compound & space group & system & functional & remark & result & experiment \\
\hline
ZrTiSi$_2$ & P2$_1$/m & neutral titanium-site vacancy, 32-atom supercell & GGA-PBEsol & - & N(E) within ~0.4 eV of E$_F$ 0.447 states/eV per atom & - \\
Al$_5$InP$_2$As$_3$Sb & Cm & - & GGA-PBE & doubtful & hole eff. mass (directional harmonic avg.) 0.235 m₀ & - \\
EuGe2-type barium silicide(11$\bar{2}$0) surface & - & 6.1-Å-thick slab & GGA-PBEsol & - & WF 3.25 eV & - \\
RuNi$_2$Cu$_2$(001) surface & C2/m & 12.2-Å-thick slab & GGA-PBEsol & - & N(E) within ~0.2 eV of E$_F$ 1.179 states/eV per atom; electron spin polarization in an energy window around E$_F$ -7.53 %; largest local spin magnetic moment μ$_{spin}$ 0.754 Bohr magnetons & - \\
LuReNiAl & F-43m & (110) surface, 6.7 Å film & GGA-PBEsol & - & γ$_{surf}$ 1.69 J/m2 & - \\
WSnSe4 & Imma & - & PET-OMAD-S (machine-learned potential) & - & cell volume per atom 25.1 Å³/atom & - \\
ScTaGaAl & - & (110)-oriented film, thickness ≈ 7 Å, indices referred to the ordered cell, Ge substituted for the outermost Al & GGA-PBEsol & - & calculated energy band gap 0.00 eV & - \\
zinc-blende ZnSe & F$\bar{4}$3m & - & GGA-PBE & - & cell length a 5.737 Å; theoretical density 5.077 g/cm^3; nearest-neighbor distance averaged over all atoms 2.484 Å; average distance d$_{avg}$ from Se to the 4 nearest atoms 2.484 Å & a = 5.667 Å (cubic), density = 5.263 g/cm³ \\